Calculated properties

formula, space group, case, theory, remark, result
GaAl7N8, Cm, "interstitial Ar, an ordered alloy, with the pure elements as reservoirs", DFT-HSE06, a lower state may be missing; the guest may have taken a host atom's site; not checked against measurements, "defect formation energy ΔH_D,q (q = +3, E_F = E_V) 6.48 eV"
ZnO, -, "Si_O defect, with the pure elements as reservoirs", DFT-HSE06, an unsure finite-size correction; not checked against measurements, "defect formation energy ΔH_D,q (q = +6, E_F = E_V) -3.36 eV"